Task: estimate the r2SCAN+rVV10 result for a pseudomorphic Co film on Pt(110) (remark: this method missed its lab check on wetting; the slab's magnetism may be an artefact; two layers have merged into one denser, buckled layer; the reference is hcp Co, though this method puts fcc lower).
Answer: ΔEf (ML 3) per atom vs. unstrained bulk metal -0.41 eV

Q: What does rev-vdW-DF2 give for a pseudomorphic Co film on V(110) (remark: the same calculation in r2SCAN+rVV10 missed its lab check on wetting; a layer relaxed to another structure in this method)?
A: The ΔEf (ML 3) per atom vs. unstrained bulk metal is 0.17 eV.

Q: What does r2SCAN+rVV10 give for pseudomorphic Cu/c-TaN(100) with a clean substrate surface (remark: this method missed its lab check on wetting; includes a change of the substrate itself; a form with a torn or sheared substrate is lower; a soft, vacancy-free slab, unlike the real crystal; the slab's layers can slide, which moves energies by 0.2 eV)?
A: The ΔEf (ML 3) per atom vs. unstrained bulk metal is 0.09 eV.

Q: What does RPBE give for a pseudomorphic Al film on Mo(110) (remark: the same calculation in r2SCAN+rVV10 missed its lab check on wetting; a layer relaxed to another structure in this method)?
A: The ΔEf (ML 3) per atom vs. unstrained bulk metal is 0.05 eV.

Task: estimate the r2SCAN+rVV10 result for a pseudomorphic Zn film on Pd(100) (remark: this method missed its lab check on wetting; the program warned about an electronic state; the slab's magnetism may be an artefact).
Answer: ΔEf (ML 3) per atom vs. unstrained bulk metal 0.07 eV